formula & space group & system & theory & remark & result \\
\hline
the aqueous equilibrium [In(H2O)6]³⁺ + C10H12N2O8⁴⁻ ⇌ [In(C10H12N2O8)(H2O)2]⁻ + 4 H2O & - & ligand, in any protonation state: ethylenediaminetetraacetate & PBE0-D3(BJ)/SMD//B3LYP-D4 with 12 explicit outer waters & the same calculation in ωB97M-V/SMD missed its lab check; the method's mean absolute error on like measurements is 2.2 log units & lg K for complex formation at 25 °C 38.6 \\
a-Al$_2$O$_3$ slab with 7.2 surface OH per nm² & - & reaction butanal → butanal* (bound by its C and its O), supercell area of 1.11 nm² & optB88-vdW//r2SCAN+rVV10 & r2SCAN+rVV10 missed its lab check on barriers; one patch of a glass that a learned potential made; the slab has a lower form & E$_{TS}$ relative to the separated reactants -0.65 eV \\
clean ruthenium (0001) surface & - & (cyclopentadienyl)trimethoxohafnium adsorbed on a full inhibitor layer of acetylacetone (enol) (bound by Hacac → C5H7O2* + ½ H2; 2.5 per nm²), less one molecule per cell,, 1.57 nm² periodic slab, gas held at 10 Pa & transition-state theory on optB88-vdW//r2SCAN+rVV10 & not checked against measurements; with estimated vibrations & log10 of the equilibrium fractional coverage by the intact molecule at 250 °C, ignoring reactions -7.5 \\
amorphous silicon oxycarbide with 9% C and no H (modelled as Si42C10O64) & - & one CO molecule, at one cell's bottleneck, in a ring of 9 Si and 9 O atoms, centred 2.43 Å from the nearest atom of the undisturbed glass, closest contact C to O 2.55 Å & r2SCAN on r2SCAN+rVV10 geometries & not checked against measurements; the glass is a bond-switching model; for the intact gas, which may also react with the glass & gas permeation barrier, taken as the maximum insertion energy along the easiest path through the glass with respect to the free gas 0.46 eV; activation energy for diffusion, from the most stable site to the top of the easiest path through the glass 0.57 eV \\
the gas-phase dissociative electron attachment e⁻ + MgI2 → MgI⁻ + I & - & - & ωB97M-V//ωB97X-D3(BJ) & not checked against measurements & thermodynamic threshold (T = 0 K) 1.55 eV \\
(110) surface of silicon with every outermost atom terminated by a single hydrogen atom & - & etch step (*Si)(*SiH)2Si(OH) + H2O(g) → (*Si)(*SiH)Si(OH)2 + *SiH2 (H2O breaking the Si-Si chain bond), in-plane cell area of 1.25 nm² & transition-state theory on rev-vdW-DF2//r2SCAN+rVV10 & r2SCAN+rVV10 missed its lab check on barriers & base-10 logarithm of the reaction rate in s⁻¹ per unoccupied site, starting from the gaseous reactant at 1 Torr and 25 °C -25.8; base-10 logarithm of the reaction rate in s⁻¹ per unoccupied site, starting from the gaseous reactant at 1 Torr and 250 °C -13.8; base-10 logarithm of the reaction rate in s⁻¹ per unoccupied site, starting from the gaseous reactant at 1 Torr and 600 °C -7.3; decadic logarithm of the barrier-crossing rate constant in s⁻¹ from the adsorbed state at 25 °C -21.3; decadic logarithm of the barrier-crossing rate constant in s⁻¹ from the adsorbed state at 250 °C -7.5; decadic logarithm of the barrier-crossing rate constant in s⁻¹ from the adsorbed state at 600 °C -0.1 \\
an intermediate of the gas-phase silylation Rh(C2H4)2Cp + SiH4 → Rh(C2H4)2(SiH3) + CpH & - & singlet, whose only reacting bonds are the old Rh-C and the new Rh-Si & PW6B95-D3(BJ)//ωB97X-D3(BJ) & not checked against measurements & enthalpy relative to the separated reactants at 298 K 79.2 kJ/mol \\
gaseous BMe2(NH3) & - & name: amminedimethylboron & CCSD(T)//ωB97X-D3(BJ) & not checked against measurements; the ion is at best metastable; a dipole-bound anion wouldn't show in this basis & adiabatic electron affinity (AEA) with the anion as a loose complex of fragments -0.38 eV \\
gaseous GeH3Cl & - & name: chlorogermane & ωB97M-V//ωB97X-D3(BJ) & - & E(cation//cation) − E(cation//neutral) -0.29 eV \\
α-cristobalite SiO$_2$(101) surface with 4.9 single silanol groups per nm² & - & band of the Hf-N stretch of NH2 bonded to Hf and N (mixed with the skeletal bend at NH bonded to Hf and N; one mode per cell) at the reacting site after the step O-HfCl3* + N2H4 → O-HfCl2(NHNH2)* + HCl (earlier: HfCl4 binds at O-H and loses Cl as HCl), simulation cell of 1.6 nm² & r2SCAN+rVV10 & the product may have lower forms; less sure, as it couples to atoms that were held & contribution of the assigned motion to the band 53 % \\
β-Si3N4 & P63/m & Rh on Si's site & DFT-HSE06 & - & ZPL for capture of a valence-band hole (initial charge state -2) 3.31 eV; Franck–Condon shift for hole capture at charge -2 0.75 eV; mean phonon energy E$_{ph}$ for capture of a hole by the -2 charge state 96 meV; HR factor S, lower limit (h⁺ capture, charge state -2) 7.8; classical NMP hole-capture barrier (initial charge state -2) 2.19 eV; PL peak position for radiative hole capture by the -2 charge state 2.56 eV \\
oxygen vacancy in low-density amorphous InGaZnO$_4$ (4.75 g/cm³) & - & sample-averaged value & HISS + transition-state theory with r2SCAN prefactors & a learned potential made the glass; not checked against measurements & base-10 logarithm of the defect diffusivity in cm²/s at 100 °C, Fermi energy at the conduction band edge, with trapping at charge 0 -36.7; base-10 logarithm of the defect diffusivity in cm²/s at 200 °C, Fermi energy at the conduction band edge, with trapping at charge 0 -29.1; base-10 logarithm of the defect diffusivity in cm²/s at 300 °C, Fermi energy at the conduction band edge, with trapping at charge 0 -24.2; base-10 logarithm of the defect diffusivity in cm²/s at 400 °C, Fermi energy at the conduction band edge, with trapping at charge 0 -20.7 \\
HfO$_2$($\bar{1}$11) (monoclinic, fluorinated, F coverage 18.3 nm⁻²) & - & surface Hf atom (bonded to 3 O and 4 F, and to O of the adsorbate; 2.1 Å below the adsorbate-free surface's top heavy atom) beside intact adsorbed MoO2Cl2, 0.76 nm⁻² coverage & PBEsol ΔSCF on r2SCAN+rVV10 geometries & its lab check passed, but had no case like this; the surface is metastable, as it has a lower form; its calibration, in a metal, may not carry over; a bond of the surface opens; less sure for a transition metal in a compound & Hf 4f7/2 BE (vs. E$_{vac}$ of the adsorbate-free surface, one-point calibration to experiment) 24.16 eV \\
magnesium–indium neutral-atom pair in isolation & - & lowest-energy electronic solution found, vs. two non-interacting atoms & scalar-relativistic r2SCAN & not checked against measurements & V(r = 1.1 Å) 66.22 eV; V(r = 1.2 Å) 43.50 eV; V(r = 1.3 Å) 29.34 eV; V(r = 1.4 Å) 20.26 eV; V(r = 1.5 Å) 14.25 eV; V(r = 1.6 Å) 10.13 eV \\
coherently strained 2 ML Co overlayer on Cu(111) & - & - & r2SCAN+rVV10 & the added element's arrangement is assumed & WF 5.1 eV \\
the reaction MoO2(NH3)Br2* → MoO2Br2* + NH3* on Mo/N-terminated β-Mo2N(001) & - & - & harmonic transition-state theory on rev-vdW-DF2 & this method missed its lab check on barriers; the program warned about an electronic state; a lower minimum than the products' lies just after the saddle & log10 of the backward rate constant in site⁻¹ s⁻¹ at 300 °C and unit coverages 4.6 \\
LaF$_3$(0001) & - & reaction La* + 3 F* + 2 CH3OH(g) → La vacancy + LaF(OCH3)2(g) + 2 HF(g) at a top La atom (originally bonded to 9 F), cell area 1.33 nm² & HSE06-D3(BJ)//r2SCAN+rVV10 & r2SCAN+rVV10 missed its lab check on which materials etch & energy change of the overall reaction per etched atom 7.09 eV \\
amorphous In-Ga-Zn oxide (In:Ga:Zn = 3:1:2) & - & Ga atom (bonded to 4 O; 2.95 Å from the defect) at interstitial H (charge -1; as a hydroxyl; nearest metals Zn at 2.5 Å, Ga at 2.9 Å, In at 2.9 Å, Ga at 2.9 Å and In at 3.0 Å) & DFT-r2SCAN & such values missed their lab check; a learned potential made the glass; it may ionize in a larger cell; metals trap two of the electrons, and in HSE06 such forms are almost never as stable as charge +1 & ⁷¹Ga NMR quadrupolar coupling parameter C_Q 11.7 MHz; asymmetry parameter of the nuclear quadrupole interaction 0.38 \\
gas-phase reaction Mn(CF3)(CO)5 → Mn(CF3)(CO)4 + CO & - & - & ωB97M(2)//PBE0-D3(BJ) & this method missed its lab check & reaction enthalpy for bond cleavage at 298 K 172.0 kJ/mol \\
surface reaction SiHCl$_3$_ads → SiHCl$_2$_ads + Cl_ads on single-crystal Mo(110) & - & - & r2SCAN+rVV10//rev-vdW-DF2 & not checked against measurements & surface reaction energy ΔE, each adsorbate in its own cell -3.00 eV \\
monoclinic Ga$_2$O$_3$ & - & In$_{Ga}$, Ga(oct) site, charge state 0, [defect] = 1 × 10²⁰ cm⁻³ & HSE06 (partly with r2SCAN force constants) + T-matrix and Boltzmann transport & the same calculation in r2SCAN missed its lab check; the longest shear waves are probably too slow & mean defect-induced phonon scattering rate at 1 THz 0.11 ns⁻¹ \\
single Hf atom on free-standing graphene with a one-ring six-atom hole & - & - & RPBE on r2SCAN+rVV10 geometries & the same calculation in r2SCAN+rVV10 missed its lab check & E$_{sheet}$ + E$_{free}$ atom − E$_{sheet}$+atom at the most stable site 10.40 eV; most favorable site energy, adatom on the perfect sheet as reference -9.51 eV \\
Hf$_{0.5}$Zr$_{0.5}$O$_2$ (polar orthorhombic Pca2₁) doped with Y on 18.8% of the cation sublattice and charge-balanced by vacancies on 4.69% of O sites & - & stress-free, Hf$_{13}$Zr$_{13}$Y$_6$O$_{61}$ SQS supercell, one configuration & r2SCAN+rVV10 & the polar phase is strongly distorted; a more distorted form of the stress-free polar phase is lower & V/N$_{cation}$ 34.41 Å^3; mean displacement of the anions along the polar axis from the cubic fluorite positions 0.204 angstrom \\
a stack of MoSe2, MoSe2 and WSe2 (bottom to top) in AbA CaC BcB stacking & - & sites lettered from the bottom, anions in capitals, strained to a common lattice & DFT (LDA) & not checked against measurements & VBM relative to the vacuum level above -5.091 eV; conduction band minimum relative to the top vacuum level -4.109 eV \\